When a (110)-oriented surface of orthorhombic CdCu₂SiS₄ (Pmn2₁, No. 31) is calculated with r2SCAN meta-GGA, the surface energy σ is 0.3 J/m^2.